anatase titanium dioxide, V_Ti center, spin-polarized, total moment 2 μB at charge state 0 and 1 μB at charge state -1, not the lowest-energy structure but a metastable one at charge state 0 / HISS (remark: one charge is never the lowest (negative U); one vibration describes it poorly; the carrier changes its orbital on the way; the host also self-traps holes; from an extrapolated curve; such barriers missed their lab check, and real ones can be far lower) / classical activation energy for hole capture at charge -1, from the CC diagram 0.01 eV
monoclinic HfO2 (P21/c), S on O's site next to W on Hf's site, charge +2, on the O site with 3 Hf at 2.04 to 2.14 Å, atom: Hf with 6 O at 2.03 to 2.26 Å and 1 S at 2.58 Å, 2.6 Å from the defect / r2SCAN / QTAIM atomic charge of Hf in the ground state 2.60 e / Δq_Bader(Hf) relative to the pristine bulk -0.05 e